[r2SCAN] amorphous indium gallium zinc oxide with an atomic ratio of In:Ga:Zn = 3:2:1, In atom (neighbours O at 2.05, 2.13, 2.17, 2.26 and 2.29 Å; nearest metal Zn at 3.09 Å; 4.66 Å from the defect) at an O vacancy (charge +1; the missing O was bonded to 3 In and 1 Ga; nearest metals In at 1.9 Å, In at 2.3 Å, In at 2.5 Å, Ga at 2.8 Å and In at 3.8 Å) (remark: a learned potential made the glass; it may ionize in a larger cell; this form is never the stable one in HSE06): net s spin on the atom (in its PAW sphere) = 0.009 electrons, net p spin on the atom (in its PAW sphere) = 0.003 electrons, net d spin on the atom (in its PAW sphere) = 0.000 electrons
[optB88-vdW//rev-vdW-DF2] reaction Ru(CH2CHCHCH2)(PhEt)* + O* → Ru(CH2CHCHCH)(PhEt)* + OH* on Ru(10-15), PhEt: ethylbenzene (remark: the same calculation in rev-vdW-DF2 missed its lab check; a lower path, on which other bonds change too, may exist; a much lower path may exist; further bonds break past the saddle): activation barrier from the separately adsorbed reactants = 2.27 eV
[HSE06] cubic C (space group Fd3̄m), interstitial Zn diffusion, path: the lowest for long-range travel, charge +2 (remark: the same calculation in r2SCAN missed its lab check): lowest principal value of the saddle's elastic dipole less the ground state's orientation average (positive if it expands the crystal) = -19.5 eV, middle principal value of the saddle's elastic dipole less the ground state's orientation average (positive if it expands the crystal) = 14.7 eV, highest principal value of the saddle's elastic dipole less the ground state's orientation average (positive if it expands the crystal) = 14.7 eV
[PBEsol + Boltzmann transport with a constant relaxation time] Lu2Ni2In (space group Cmmm), r2SCAN structure, axes c < a < b (remark: the same calculation in r2SCAN missed its lab check on Hall coefficients for a constant mean free path; a component's sign depends on the scattering that is assumed; so anisotropic that a polycrystal's value can lie far from the mean): ordinary weak-field Hall coefficient at 295 K (negative if electron-like) (field along a) = -3.40 ×10⁻¹⁰ m³/C, ordinary weak-field Hall coefficient at 295 K (negative if electron-like) (field along b) = -0.019 ×10⁻¹⁰ m³/C, ordinary weak-field Hall coefficient at 295 K (negative if electron-like) (field along c) = -1.95 ×10⁻¹⁰ m³/C, ordinary weak-field Hall coefficient at 295 K (negative if electron-like) (averaged over directions) = -1.79 ×10⁻¹⁰ m³/C
[HSE06 (relaxed in HSE06)] O₂ as a molecular interstitial in an amorphous InGaZnO₄ model obtained by cooling at 3 K ps⁻¹, Fermi level at the CBM, referenced to gas-phase O₂ (remark: a learned potential made the glass; not checked against measurements, and a related check on crystals missed; without dispersion): standard deviation over sites beside voids of the formation energy (charge 0) = 0.20 eV, standard deviation over sites beside voids of the formation energy (charge -1) = 0.20 eV, standard deviation over sites beside voids of the formation energy (charge -2) = 0.31 eV
[scalar-relativistic Hartree-Fock] isolated neutral Cu–Ge atom pair, vs. E_cm, classical scattering on the repulsive part of V(r), lowest state found (remark: not checked against measurements): momentum-transfer cross section (at 100 eV) = 3.57 Å², momentum-transfer cross section (at 300 eV) = 2.30 Å², momentum-transfer cross section (at 1000 eV) = 1.25 Å², momentum-transfer cross section (at 3000 eV) = 0.630 Å²
[HSE06] hexagonal Bi₂CoHf₆ (space group P6̄2m), crystal structure from r2SCAN: mean Fermi velocity = 5.02 ×10⁵ m/s
[HSE06 ΔSCF on r2SCAN+rVV10 geometries] low-cristobalite SiO₂ (101) facet terminated by single silanols at 4.9/nm², N atom (in a molecule with no bond to the surface; bonded to N and C; accepting an H bond from O) of intact adsorbed benzotriazole, surface concentration Γ = 0.61 nm⁻² (remark: not checked against measurements): core-level N 1s binding-energy shift (relative to N bonded to N and C in gaseous benzotriazole) = 0.28 eV
[r2SCAN] O vacancy close to the interface between Al₂O₃ and 4H-SiC(0001), 1.8 Å into the amorphous Al2O3 from interface 2, the C face, (000-1), of 4H-SiC against Al2O3, at a site bonded to 3 Al, Fermi level at the VBM of 4H-SiC, against O2 molecules (remark: one site in one model; not converged with the cell's size; not checked against measurements): formation energy (charge -2) = 10.90 eV
[a collision-limit estimate on ωB97M(2)//PBE0-D3(BJ) with Lindemann falloff] gas-phase reaction Al(CH3)BrCl → AlBrCl + CH3 (remark: not checked against measurements): log10 of an upper bound on the rate constant in s⁻¹ (300 °C, in 100 Pa of N2) = -14.4
[RPBE//r2SCAN+rVV10] initially bare Ir(111), after adsorbing 3.9 F per nm², reaction 1/2 F2(g) → F(surface), 0.76 nm² cell (remark: r2SCAN+rVV10 missed its lab check): mean reaction energy (from zero up to this coverage) = -2.14 eV, mean reaction energy (from 1.3 per nm² up to this coverage) = -2.12 eV
[LAK ΔSCF on r2SCAN geometries] amorphous indium gallium zinc oxide with an atomic ratio of In:Ga:Zn = 1:3:2, O atom (neighbours Ga at 1.86 Å (which has 4 O), Zn at 1.97 Å (4 O), In at 2.14 Å (5 O); 2.59 Å from the defect) at an O vacancy holding two H (charge 0; as two H on metals; the missing O was bonded to 1 In, 1 Ga and 2 Zn; nearest metals Zn at 1.7 Å, Ga at 1.9 Å, Zn at 2.3 Å, In at 2.4 Å and Zn at 3.5 Å) (remark: not checked against measurements; a learned potential made the glass): core-level O 1s binding-energy shift (relative to its element's mean in the defect-free film) = -0.07 eV
[HSE06] diamond cubic Si, Al in an interstitial position, most stable geometry for each charge state: change in formation energy at a hydrostatic volume change of -1.5% (charge +1, Fermi level at the valence band top) = 117 meV, change in formation energy at a hydrostatic volume change of +1.5% (charge +1, Fermi level at the valence band top) = -115 meV, change in formation energy at -2% biaxial strain in the (001) plane (charge +1, Fermi level at the valence band top) = 264 meV, change in formation energy at +2% biaxial strain in the (001) plane (charge +1, Fermi level at the valence band top) = -52 meV, change in formation energy at -1% strain under uniaxial stress along [110] (charge +1, Fermi level at the valence band top) = 115 meV, change in formation energy at +1% strain under uniaxial stress along [110] (charge +1, Fermi level at the valence band top) = -11 meV
[r2SCAN+rVV10] amorphous HfO₂ with 6.7×10¹⁴ OH/cm², reaction [C4H9S]* + HfCl4 → Cl* + [C4H9S]HfCl3 at a full inhibitor layer of butanethiol (bound by BuSH + OH* → C4H9S* + H2O; 3.3 per nm²), less one molecule per cell,, slab cell with a surface area of 1.19 nm² (remark: not checked against measurements; one patch of a glass that a learned potential made; the separated products may be too high): reaction energy (from the separated reactants to the separated products) = 0.55 eV
[r2SCAN + SOC] α-ThSi2-type Ge₂La (space group I4₁/amd), crystal structure from r2SCAN: ballistic conductance per area (across the (001) plane) = 0.404 ×10¹⁵ S/m², ballistic conductance per area (across the (100) plane) = 0.341 ×10¹⁵ S/m², ballistic conductance per area (across the (110) plane) = 0.370 ×10¹⁵ S/m², ballistic conductance per area (across the (101) plane) = 0.353 ×10¹⁵ S/m², ballistic conductance per area (across the (111) plane) = 0.375 ×10¹⁵ S/m²
[rev-vdW-DF2] SiH* on W(110): net Bader charge on the adsorbate = -0.29 e, work function change on adsorption (one adsorbate per 1.14 nm²) = -0.03 eV, highest harmonic wavenumber of the adsorbate = 2103 cm-1
[ωB97M-V//ωB97X-D3(BJ)] gas-phase dissociation SnCl4(NCMe)⁻ (in loosely held pieces) → SnCl3(NCMe) + Cl⁻, NCMe: acetonitrile (remark: not checked against measurements): dissociation energy at 0 K = 2.47 eV
[LC-ωPBE-D3(BJ)/SMD//B3LYP-D4 with no outer waters] the aqueous conversion of [Sr(C2H4NO2)(H2O)7]⁺ (dodecahedral, singlet, ligand bound by 1 carboxyl O) to [Sr(C2H4NO2)(H2O)6]⁺ (square antiprismatic, singlet, ligand bound by 1 amine N and 1 carboxyl O), balanced by liquid water; ligand, in any protonation state: glycinate (remark: not checked against measurements): standard Gibbs energy change at 25 °C = -0.7 kJ/mol
[rev-vdW-DF2] Al(CH3)F2 adsorbed on Al-terminated Al3Ti(110): zero-point energy change on adsorption = 0 eV, net Bader charge on the adsorbate = -1.01 e, work function change on adsorption (one adsorbate per 1.4 nm²) = 0.19 eV, highest harmonic wavenumber of the adsorbate = 2997 cm-1
[r2SCAN+rVV10] wurtzite-type AlN with calcium substituted on 8.33% and titanium on 8.33% of the cation sites, (0001) growth plane, +3% biaxial strain, disorder represented by a single quasi-random Al₄₀Ca₄Ti₄N₄₈ supercell (remark: not checked against measurements): lattice constant a = 3.275 Å, lattice constant c = 4.890 Å
[HSE06-D3(BJ)//r2SCAN+rVV10] Ge(001) 2×1 surface without co-adsorbates, reaction SiH2Cl* → SiH2* + Cl* (decomposition of an adsorbed fragment; the group's Cl moves to a surface Ge atom that is bonded to its site, and its Si atom bonds to a surface Ge atom that is bonded to its site) at neighbouring atoms of two dimers in one row (Ge-SiH2Cl and Ge-Cl), lateral cell area of 2.56 nm² (remark: r2SCAN+rVV10 missed its lab check on barriers): activation barrier = 0.69 eV, reverse barrier = 0.46 eV
[PBEsol] clean Cu(111) surface, band of the bend of NH bonded to C and two Cu (mixed with the skeletal bend at CH bonded to two C; skeletal bend at C bonded to two C and N; the 4th highest in wavenumber of 4 such; one mode per cell) at the reacting site after the step aniline → NHPh* + H* (aniline dissociates at a bond to H), A_cell = 0.9 nm² (remark: such values missed their lab check in r2SCAN+rVV10; the product may have lower forms): harmonic wavenumber = 473 cm-1
[r2SCAN + T-matrix and Boltzmann transport] 4H-CSi, C-site Au, 4H polytype, C(h) site, q = +1, no phonon-carrier scattering, directionally averaged (remark: this method missed its lab check on dopants that give free carriers; the defect's scattering is probably a little low): threshold defect concentration (lowering the lattice thermal conductivity at 300 K by 10%) = 1.1e+18 cm⁻³, threshold defect concentration (lowering the lattice thermal conductivity at 300 K by 50%) = 1.5e+19 cm⁻³
[BEEF-vdW on rev-vdW-DF2 geometries] hydroxylated α-Al₂O₃(0001) slab with 15.3 bridging OH per nm² of surface, ordered monolayer of the silanetriol C4H12O3Si (O-H* + R-Si(OH)3 → O-Si(OH)2R* + H2O, R = butyl) (remark: not checked against measurements; the silanes aren't cross-linked; a small difference, which magnifies errors): reaction energy per added molecule (on going from 3.41 to 5.11 per nm², negative if favourable) = 1.5 eV